Computed values

Task: estimate the DFT (r2SCAN) result for Ga7Al7O13F [R3].
Answer: lattice constant a 7.426 Å and lattice constant c 18.69 Å

Q: What does optB86b-vdW give for rhodium silver silicide (Rh2AgSi) [P4/mmm]?
A: The computed band gap is 0.00 eV.

Q: What does optB88-vdW give for a neutral Ga-on-Al antisite defect (Ga_Al) (site 4 of 4) in Ga4Al4N7P [Cm] (32-atom simulation cell, with respect to the elemental phases) (remark: doubtful: it includes the strain energy of another functional's geometry)?
A: The formation energy is 2.18 eV.

Task: estimate the HISS+SOC result for the (010) surface of YAgSnTe3 [P21/m] (8.5 Å film) (remark: doubtful: it includes the strain energy of another functional's geometry).
Answer: surface energy 0.31 J/m2

Task: estimate the GAM result for potassium osmium ruthenium oxide (K2OsRuO6) [R-3m].
Answer: density of states within about 0.4 eV of the Fermi level 0.710 states/eV per atom and largest spin moment on one atom 0.002 μB

Task: estimate the hybrid DFT (HSE06) result for Cd at the In position (Cd_In) in La-Pt-Pd-In compound LaPtPdIn [R3m] (1 out of 8) (remark: doubtful: it includes the strain energy of another functional's geometry).
Answer: substitution energy 0.46 eV

Task: estimate the HSE12s result for the (101) face of titanium tungsten germanide (Ti4WGe3) [I4/mcm] (thickness t = 9.0 Å).
Answer: density of states within about 0.2 eV of the Fermi level 0.595 states/eV per atom

Q: What does DFT (r2SCAN) give for a neutral vacancy on the Ag sublattice (V_Ag) (site 2 of 3) in Ag-Cu compound Ag3Cu [P4/nmm] (32-atom supercell)?
A: The mean outward shift of the defect site's first shell of neighbours is -0.028 Å and the largest shift of a host atom is 0.047 Å.

Task: estimate the PET-OMat-S (machine-learned potential) result for palladium silver boride (Pd6Ag2B) [Fm-3m] (remark: without LO-TO splitting).
Answer: highest zone-center phonon 524 cm-1

Q: What does DFT (PBEsol) give for a (001) film of LiInF3 (about 13 Å thick (on the ordered crystal's own axes), with Ga for the outermost In)?
A: The work function is 5.46 eV.

Task: estimate the hybrid DFT (HSE06) result for titanium platinum silicide (TiPtSi) [Pnma].
Answer: computed gap between filled and empty levels 0.000 eV

Task: estimate the DFT (PBEsol) result for the (010) surface of BiSb3Te6 [Imm2] (12.6 Å film).
Answer: density of states within about 0.2 eV of the Fermi level 0.205 states/eV per atom